Compound, Space group, Case, Method, Remark, Total magnetic moment per atom [Bohr magnetons per atom]
chromium monosilicide, No. 198, "(001) slab, 6.9 Å thin film", DFT (PBE), doubtful, 0.04
TiO2, -, "(110) film, about 8 Å thick, with Se for the outermost O", RPBE, -, 0.16
CoCu, No. 166, "(11-20) slab, 6.2 Å thin film", AM05, -, 0.84
fcc cobalt, -, "(111) slab, 6.1 Å thin film", DFT (PBE), -, 1.75